TaNbCu2Al2 (space group Amm2, #38), neutral missing Nb atom (v(Nb)), 36-atom supercell; r2SCAN (remark: doubtful: the average over energy may be far from the value at the Fermi level itself, and can even change the other way); mean density of states in a window of roughly ±0.4 eV centred on EF: 0.542 states/eV per atom
Ba2Rh3IrSn4 (space group P-4m2, #115); HSE06; mean density of states in a window of roughly ±0.4 eV centred on EF: 0.483 states/eV per atom
Zr3Cr8Al (space group P3m1), Hf substituting for Zr (next to 12 Cr and 4 Zr), 1 in 9; PBEsol; mean density of states in a window of roughly ±0.4 eV centred on EF: 0.988 states/eV per atom
AuGeAs2 (space group I-42d, #122); HSE06; mean density of states in a window of roughly ±0.4 eV centred on EF: 0.358 states/eV per atom